DFT results

Cr2FePt9 (P4/mmm); PET-OMat-S (machine-learned potential); shear modulus (Hill average): 83.97 GPa; Young's modulus (Hill average): 218.4 GPa; elastic constant C11: 261.4 GPa; elastic constant C12: 146.2 GPa; elastic constant C13: 143.7 GPa; elastic constant C33: 253.9 GPa
Eu4MgSr (P4/mmm), in the SrCa4Mg lattice; MACE-MPA-0 (machine-learned potential); shear modulus (Hill average): 11.93 GPa; Young's modulus (Hill average): 29.15 GPa; elastic constant C11: 34.00 GPa; elastic constant C12: 6.32 GPa; elastic constant C13: 13.97 GPa; elastic constant C33: 21.35 GPa
AsCaO6P (P312); SevenNet-0 (machine-learned potential); shear modulus (Hill average): 68.61 GPa; Young's modulus (Hill average): 174.2 GPa; elastic constant C11: 305.0 GPa; elastic constant C12: 112.5 GPa; elastic constant C13: 55.44 GPa; elastic constant C33: 158.2 GPa
Mg4PtRh (Cmmm); PET-OMat-S (machine-learned potential); shear modulus (Hill average): 38.42 GPa; Young's modulus (Hill average): 96.14 GPa; Poisson's ratio (Hill average): 0.251; longitudinal speed of sound in a polycrystal: 4.307 km/s; transverse speed of sound in a polycrystal: 2.483 km/s; elastic Debye temperature: 315.8 K
GaAl5P5Sb (P3m1); PET-OMat-S (machine-learned potential); shear modulus (Hill average): 40.79 GPa; Young's modulus (Hill average): 103.0 GPa; elastic constant C11: 129.4 GPa; elastic constant C12: 44.70 GPa; elastic constant C13: 38.09 GPa; elastic constant C33: 149.5 GPa
Cd2HgS2Te (Imm2); MACE-MPA-0 (machine-learned potential); shear modulus (Hill average): 14.02 GPa; Young's modulus (Hill average): 37.80 GPa; Poisson's ratio (Hill average): 0.348; longitudinal speed of sound in a polycrystal: 3.229 km/s; transverse speed of sound in a polycrystal: 1.559 km/s; elastic Debye temperature: 168.6 K
ZnIrF6 (P-31c); SevenNet-0 (machine-learned potential); shear modulus (Hill average): 15.80 GPa; Young's modulus (Hill average): 40.23 GPa; elastic constant C11: 46.12 GPa; elastic constant C12: 12.88 GPa; elastic constant C13: 23.24 GPa; elastic constant C33: 63.64 GPa
LiCd2InSe4 (I-42m); PET-OMAD-S+D3(BJ) (machine-learned potential); shear modulus (Hill average): 13.42 GPa; Young's modulus (Hill average): 36.58 GPa; elastic constant C11: 54.01 GPa; elastic constant C12: 38.61 GPa; elastic constant C13: 39.90 GPa; elastic constant C33: 56.52 GPa
Tl4AsP3S8Se8 (C2); PET-OMat-S (machine-learned potential); shear modulus (Hill average): 6.76 GPa; Young's modulus (Hill average): 16.56 GPa; Poisson's ratio (Hill average): 0.225; longitudinal speed of sound in a polycrystal: 2.094 km/s; transverse speed of sound in a polycrystal: 1.247 km/s; elastic Debye temperature: 132.5 K
HgSnSr2 (Pm-3m); PET-OMAD-S (machine-learned potential); shear modulus (Hill average): 19.83 GPa; Young's modulus (Hill average): 49.25 GPa; highest zone-centre vibration of the computed cell: 129.3 cm⁻¹; energy relative to the Fm-3m order: 48.36 meV/atom; Poisson's ratio (Hill average): 0.242; longitudinal speed of sound in a polycrystal: 2.966 km/s
Ag4Ni (I4/mmm); EAM (force field); shear modulus (Hill average): 34.61 GPa; Young's modulus (Hill average): 93.93 GPa; elastic constant C11: 171.9 GPa; elastic constant C12: 65.09 GPa; elastic constant C13: 96.43 GPa; elastic constant C33: 125.8 GPa
BaO8SiV2 (P-3m1); CHGNet 0.3.0 (machine-learned potential); shear modulus (Hill average): 27.81 GPa; Young's modulus (Hill average): 74.07 GPa; elastic constant C11: 157.9 GPa; elastic constant C12: 94.29 GPa; elastic constant C13: 39.31 GPa; elastic constant C33: 75.55 GPa
As2Cd2Sr (P-3m1); LDA; shear modulus (Hill average): 31.93 GPa; Young's modulus (Hill average): 81.39 GPa; elastic constant C11: 114.7 GPa; elastic constant C12: 40.76 GPa; elastic constant C13: 34.96 GPa
Se4Sn3 (Pbam); MACE-MPA-0 (machine-learned potential) (remark: doubtful: it relaxed to a cell whose proportions differ from the given one's by over 8%); shear modulus (Hill average): 14.40 GPa; Young's modulus (Hill average): 34.98 GPa; Poisson's ratio (Hill average): 0.214; longitudinal speed of sound in a polycrystal: 2.764 km/s; transverse speed of sound in a polycrystal: 1.666 km/s; elastic Debye temperature: 175.1 K
C4HfW2Zr (P2/m); PET-OMAD-S (machine-learned potential); shear modulus (Hill average): 168.6 GPa; Young's modulus (Hill average): 422.0 GPa; Poisson's ratio (Hill average): 0.251; longitudinal speed of sound in a polycrystal: 6.316 km/s; transverse speed of sound in a polycrystal: 3.640 km/s; elastic Debye temperature: 538.1 K
H3Ru (Pm-3m), in the FeH3 lattice; r²SCAN (remark: doubtful); shear modulus (Hill average): 189.1 GPa; Young's modulus (Hill average): 511.4 GPa; elastic constant C12: 309.3 GPa; Poisson's ratio (Hill average): 0.352; longitudinal speed of sound in a polycrystal: 9.187 km/s; transverse speed of sound in a polycrystal: 4.389 km/s